First-principles data

TlAu3S2 (C2/m)
functional: HSE06@PBE
theoretical Eg: 1.36 eV

InNi2Sb (Fm-3m, cubic), at p = 4 GPa
functional: GGA-PBE
D(E) averaged from about 0.2 eV below to about 0.2 eV above EF: 0.498 states/eV per atom
Fermi velocity averaged over the Fermi surface: 4.685 10⁵ m/s

Ga2SeS, sheet, +1% biaxial strain in its plane
functional: LDA
remark: doubtful
electron affinity (EA): 4.15 eV

face-centered cubic Cu
functional: GGA-PBEsol
D(E) averaged from about 0.2 eV below to about 0.2 eV above EF: 0.298 states/eV per atom
Fermi velocity averaged over the Fermi surface: 10.86 10⁵ m/s

TaTi (Cmmm, orthorhombic), +2.4% axial strain along [100] at fixed cross-section
functional: rSCAN
theoretical Eg: 0.00 eV

Ge3Si13 (Cm)
functional: AM05
orientationally averaged effective hole mass (harmonic average): 0.174 m_e

GaB2N3 (Imm2, orthorhombic), biaxially strained by +1.6% in the (001) plane
functional: HSE06@PBE
theoretical lowest direct bandgap: 4.501 eV

Ag3Fe (Pm-3m, cubic)
functional: LDA
remark: not the ground state
D(E) averaged from about 0.2 eV below to about 0.2 eV above EF: 1.881 states/eV per atom
Fermi velocity averaged over the Fermi surface: 1.766 10⁵ m/s
degree of spin polarisation around EF: -81.70 %
largest atomic spin magnetic moment: 3.020 μB